DFT results

formula, system, theory, remark, result
NH2-terminated α-cristobalite SiO2(101) (4.9 NH2/nm²), "band of the symmetric N-H stretch of NH2 bonded to Si (4 modes per cell) at the reacting site after the step N-H* + HfCl4 → N-HfCl3* + HCl, slab model with a cell area of 1.6 nm²", rev-vdW-DF2, one of several forms of this termination; the product may have lower forms, average length of the stretching bonds 1.025 Å
Cl:Si0.5Ge0.5(100)-2×1 with both atoms of every dimer singly Cl-terminated, "band of the Si-Cl stretch of Cl bonded to Si (mixed with the motion of the slab's own bonds; 4 modes per cell), slab model with a cell area of 1.2 nm²", PBEsol, one random arrangement of the alloy, average length of the stretching bonds 2.050 Å
"Si(110), with one H on each top Si atom", "band of the Si-H stretch of SiH bonded to three Si (5 modes per cell) at the reacting site before the step Si-H* + MoO2Cl2 → Si-MoO2Cl* + HCl, 1.3 nm² cell", r²SCAN+rVV10, -, average length of the stretching bonds 1.495 Å; Cartesian interatomic force constant along the bond 15.8 eV/Å²
"OH/4H-SiC(0001) (1 ML, Si on-top sites)", "band of the Si-O stretch of OH bonded to Si (mixed with the motion of the slab's own bonds; the lower in wavenumber of 2 such; 11 modes per cell), slab model with a cell area of 1.0 nm²", PBEsol, an idealized termination, average length of the stretching bonds 1.665 Å
(0001) face of beta-Si3N4 carrying 6.0 NH2 sites and 6.0 NH sites per nm², "band of the antisymmetric Si-N stretch of NH bonded to two Si (one mode per cell) at the reacting site after the step N-H* + SiMe3Cl → N-SiMe2Cl* + CH4, slab model with a cell area of 1.5 nm²", HSE06-D3(BJ), the product may have lower forms, average length of the stretching bonds 1.701 Å
"hydroxylated m-HfO2(-111) with 2.3 terminal OH, 2.3 bridging OH and 2.3 adsorbed H2O per nm²", "band of the O-H stretch of hydrogen-bonded OH2 bonded to Hf (3 modes per cell), slab model with a cell area of 1.3 nm²", PBEsol, -, average length of the stretching bonds 1.039 Å
"hydroxylated α-Al2O3(0001), with 15.3 bridging OH per nm²", "band of the O-H stretch of hydrogen-bonded OH bonded to two Al (one mode per cell) at the reacting site before the step O-H* + SiMe3(NMe2) → O-SiMe3* + HNMe2, 1.4 nm² cell", r²SCAN+rVV10, -, average length of the stretching bonds 0.973 Å; Cartesian interatomic force constant along the bond 43.7 eV/Å²; hydrogen-bonded H···O separation 2.08 Å
H/Ge(100)-(2×1) at 1 ML coverage (one H on each dimerized Ge), "band of the C-H stretch of CH2 bonded to C and N (mixed with the symmetric C-H stretch of CH3 bonded to N; antisymmetric C-H stretch of CH2 bonded to C and N; the lower in wavenumber of 2 such; one mode per cell) at the reacting site after the step Ge-H* + Hf(NEtMe)4 → Ge-Hf(NEtMe)3* + HNEtMe, slab model with a cell area of 1.3 nm²", r²SCAN+rVV10, the product may have lower forms, average length of the stretching bonds 1.102 Å; Cartesian interatomic force constant along the bond 27.3 eV/Å²; participation of the named motion in the band 59 %
AlN(10-10) surface with each top-layer Al capped by one NH2 and each top-layer N by one H, "band of the antisymmetric N-H stretch of weakly hydrogen-bonded NH2 bonded to Al and Hf (one mode per cell) at the reacting site after the step N-H* + Hf(NMe2)4 → N-Hf(NMe2)3* + HNMe2, slab model with a cell area of 0.9 nm²", PBEsol, the product may have lower forms, average length of the stretching bonds 1.034 Å
pristine Ru(0001) slab, "band of the symmetric Ru-C stretch of CH3 bonded to three Ru (mixed with the skeletal bend at Ru bonded to C and 9 Ru; one mode per cell) at the reacting site before the step Me* + H* → CH4 (earlier: CH4 dissociates at a bond to H), slab model with a cell area of 1.0 nm²", r²SCAN+rVV10, -, average length of the stretching bonds 2.284 Å; Cartesian interatomic force constant along the bond 2.2 eV/Å²; participation of the named motion in the band 43 %
"fluorinated wurtzite ZnO(10-10), with 11.9 F per nm²", "band of the antisymmetric Zn-F stretch of F bonded to two Zn (mixed with the skeletal bend at Zn bonded to two F and two O; skeletal bend at Zn bonded to four F and O; the higher in wavenumber of 2 such; 8 modes per cell), slab model with a cell area of 1.3 nm²", PBEsol, -, average length of the stretching bonds 1.937 Å
clean Si0.25Ge0.75(001)-2×1, "band of the symmetric Si-H stretch of SiH2 bonded to two Si (one mode per cell) at the reacting site after the step Si2H6(g) → Si2H5* + H* (at the two atoms of one dimer (bare Si and bare Si)), slab model with a cell area of 2.5 nm²", rev-vdW-DF2, the product may have lower forms, average length of the stretching bonds 1.501 Å